First-principles data

With PBE, we obtain for rhombohedral ScGaAlInO₆ in R3, No. 146 (remark: doubtful: it includes the strain energy of another functional's geometry) a ΔE_mix vs. R3 ScGaAl₂O₆ and R3 ScGaIn₂O₆ of 28.90 meV per atom.